rock-salt MgSe by r2SCAN+rVV10 => density 4.23 g/cm³, energy above competing phases -720 meV/atom, cohesive energy 3.73 eV/atom; vs experimental value: density = 4.21 g/cm³ (rock salt); MgSe (phase not stated): cohesive energy = 662 kJ/mol (heats of formation)
Cr3Ta2B4 (space group C2/m, no. 12) by DFT-r2SCAN => density 10.19 g/cm³, energy above competing phases 124 meV/atom, cohesive energy 6.16 eV/atom, states at Fermi level 0.37 per eV per atom
FeSbO3 (space group Pnma, no. 62) by r2SCAN+U => density 6.36 g/cm³, energy above competing phases 184 meV/atom
Sr3Rh2O7 (space group I4/mmm) by DFT-r2SCAN => density 6.16 g/cm³, energy above competing phases 36 meV/atom, cohesive energy 5.04 eV/atom, states at Fermi level 0.39 per eV per atom
Nb3P2 (space group Pnma, no. 62) by DFT-r2SCAN => density 7.11 g/cm³, energy above competing phases 33 meV/atom, cohesive energy 6.19 eV/atom, states at Fermi level 0.52 per eV per atom
Rb5Au2Bi (space group I4/mcm) by DFT-r2SCAN => density 4.92 g/cm³, energy above competing phases -21 meV/atom, cohesive energy 2.03 eV/atom
AlNi4Ge3 (space group Cm, no. 8) by DFT-r2SCAN => density 7.57 g/cm³, energy above competing phases 51 meV/atom, cohesive energy 4.55 eV/atom, states at Fermi level 0.46 per eV per atom
Ga2Mn (space group P-1, no. 2) by DFT-r2SCAN => density 7.12 g/cm³, energy above competing phases 84 meV/atom, cohesive energy 3.07 eV/atom, states at Fermi level 0.46 per eV per atom